WMo3S8 in Pmm2, -3% biaxial strain in the (010) plane / MACE-MPA-0+D3(BJ) (machine-learned potential) / strain-induced change in total energy 40.02 meV/atom / half-trace of the in-plane stress tensor (compression negative) -12.82 GPa
GeSc2Se2Te2 in I-4m2, +0.75% uniaxial strain along [100] / PBE / strain-induced change in total energy 0.434 meV/atom / uniaxial stress (tension positive) 0.862 GPa
NbYO4 in P21/c, (100) in-plane biaxial strain of -1.5% / LDA / strain-induced change in total energy 5.492 meV/atom / half-trace of the in-plane stress tensor (compression negative) -4.557 GPa
BaSrHfTiO6 in Pmmm, +2% biaxial strain in the (100) plane, other dimensions held / PBEsol / strain-induced change in total energy 13.38 meV/atom / half-trace of the in-plane stress tensor (compression negative) 7.750 GPa
WO3 in P1, (001) in-plane biaxial strain of -2.25% / PBE / strain-induced change in total energy 6.358 meV/atom / half-trace of the in-plane stress tensor (compression negative) -2.812 GPa
ordered In0.5Ga0.25Al0.25N in Cm, +1% strain applied along the [100] axis / GFN1-xTB (tight binding) / strain-induced change in total energy 0.452 meV/atom / uniaxial stress (tension positive) 0.981 GPa
Ti2ZrSr3O9 in P4/mmm, (001)-plane biaxial strain: +3%, cell clamped out of plane / PET-OMAD-S (machine-learned potential) / strain-induced change in total energy 26.86 meV/atom / half-trace of the in-plane stress tensor (compression negative) 10.54 GPa
ordered PbZr0.5Ti0.5O3 in I4mm, (001) in-plane biaxial strain of -2% / PET-OMAD-S (machine-learned potential) / strain-induced change in total energy 6.510 meV/atom / half-trace of the in-plane stress tensor (compression negative) -3.540 GPa
Sc2Ca2CAs2 in P-6m2, +2.4% strain applied along the [0001] axis / PET-MAD-S 1.6 (machine-learned potential) / strain-induced change in total energy 4.668 meV/atom / uniaxial stress (tension positive) 2.540 GPa
SnSi3O8 in Immm, -3% biaxial strain in the (010) plane / rigid-ion Morse (force field) / strain-induced change in total energy 28.18 meV/atom / half-trace of the in-plane stress tensor (compression negative) -17.01 GPa
KLiBi2O6 in R32, -3% uniaxial strain along [1-100], other dimensions held / LDA / strain-induced change in total energy -20.23 meV/atom / uniaxial stress (tension positive) -2.942 GPa
ordered Ga0.75Al0.25N in Cm, (100)-plane biaxial strain: +3%, cell clamped out of plane / PET-MAD-S 1.6 (machine-learned potential) / strain-induced change in total energy 28.91 meV/atom / half-trace of the in-plane stress tensor (compression negative) 12.98 GPa
L10 FeNi in P4/mmm, +1.6% strain applied along the [001] axis / EAM (force field) / strain-induced change in total energy 0.659 meV/atom / uniaxial stress (tension positive) 1.242 GPa
NbLaO4 in I41/a, (001) in-plane biaxial strain of +1.5% / r²SCAN / strain-induced change in total energy 4.808 meV/atom / half-trace of the in-plane stress tensor (compression negative) 3.531 GPa
β-Li3PO4 in Pmn21, +2.4% uniaxial strain along [001] / MACE-MPA-0 (machine-learned potential) / strain-induced change in total energy 2.111 meV/atom / uniaxial stress (tension positive) 2.751 GPa
WSnO5 in Pmma, (001)-plane biaxial strain: -2.4%, cell clamped out of plane / rev-vdW-DF2 (remark: doubtful) / strain-induced change in total energy 19.22 meV/atom
Ru9Rh in P-6m2, -1.2% biaxial strain in the (0001) plane / GFN1-xTB (tight binding) / strain-induced change in total energy 6.204 meV/atom / half-trace of the in-plane stress tensor (compression negative) -6.055 GPa
TiSi2-type TiGe2, (001) in-plane biaxial strain of -0.75% / PET-OMat-S (machine-learned potential) / strain-induced change in total energy 1.149 meV/atom / half-trace of the in-plane stress tensor (compression negative) -1.506 GPa
SnGe3 in R3m, -1% uniaxial strain along [11-20] / MACE-MPA-0 (machine-learned potential) / strain-induced change in total energy 0.602 meV/atom / uniaxial stress (tension positive) -0.738 GPa
InGaAs2 in P3m1, +3% biaxial strain in the (11-20) plane, other dimensions held / PET-MAD-S 1.6 (machine-learned potential) / strain-induced change in total energy 19.42 meV/atom / half-trace of the in-plane stress tensor (compression negative) 3.814 GPa
NbTaC in P2/m, (001) in-plane biaxial strain of -1% / PET-OMat-S (machine-learned potential) / strain-induced change in total energy 3.868 meV/atom / half-trace of the in-plane stress tensor (compression negative) -4.410 GPa
Ti2CN in Pmmn, +1.6% uniaxial strain along [100], other dimensions held / GFN1-xTB (tight binding) / strain-induced change in total energy 3.260 meV/atom / uniaxial stress (tension positive) 6.346 GPa
Ru2Mg3 in P4132, (001)-plane biaxial strain: +1%, cell clamped out of plane / PET-OMAD-S (machine-learned potential) / strain-induced change in total energy 2.560 meV/atom / half-trace of the in-plane stress tensor (compression negative) 2.483 GPa
wurtzite GaN in P63mc, (11-20) in-plane biaxial strain of +1.2% / Stillinger-Weber (force field) / strain-induced change in total energy 3.963 meV/atom / half-trace of the in-plane stress tensor (compression negative) 4.591 GPa